First-principles data

- a Si vacancy near the interface of HfO2 on Si(001), 1.7 Å into the Si from interface 1, the upper (001) face of Si against HfO2, at a site bonded to 4 Si: HSE06 (remark: one site in one model; the defect moves or rebonds away from this site) minimum silicon–silicon separation across the vacancy in the 0 charge state 2.37 Å